crystal, space group, theory, remark, energy of formation [eV per atom]
Ti2Co3Ag2, R3m, N12, doubtful: it includes the strain energy of another functional's geometry, 0.19
CaLaCd, I4mm, rMS-RPBEl, -, -0.21
Li2CaAg2Sb2, R-3m, WC, doubtful: it includes the strain energy of another functional's geometry, -0.55
BeMg4Te5, I-4, r2SCAN, -, -0.92